Compound, Space group, Functional, Result
Ba2Sr2Pd2Au, "R3m, No. 160", r²SCAN, "electronic DOS in a window of about ±0.4 eV centered on the Fermi energy 0.601 states/eV per atom; energy of mixing ΔE_mix (reference states: Sr4Pd2Au and Ba4Pd2Au, both in space group R-3m) 26.14 meV atom⁻¹"
VMoSi, "P-62m, No. 189", r²SCAN, lattice parameter a 6.634 Å; lattice parameter c 3.229 Å; mass per unit volume 7.082 g/cm³; avg. NN distance rNN 2.465 Å; minimum atomic pair distance r_min 2.351 Å